- reaction Ru(cyclo[C(CHCH3)CHCHCHCH])(EtCp)* → Ru(EtCp)* + cyclo[C(CHCH3)CHCHCHCH]* on Ru(10-11): RPBE//rev-vdW-DF2 (remark: this method puts whole depositions too far uphill) reaction energy E_rxn, non-interacting separate adsorbates -1.19 eV